Simulation summary

The band of the scissor of CH2 bonded to C and O (2 modes per cell) at the reacting site after the step O-HfCl3* + glycol → O-HfCl2(OCH2CH2OH)* + HCl (earlier: HfCl4 binds at O-H and loses Cl as HCl) on hydroxylated (101) face of α-cristobalite SiO2 with 4.9 OH nm⁻² present as single silanols (supercell cross-section 1.6 nm²) was studied in DFT (PBEsol) (remark: not checked against measurements; another conformer than in r2SCAN+rVV10; the product may have lower forms; rough, from few k-points), where its IR intensity per cell summed over both in-plane directions equals 4.6 km/mol.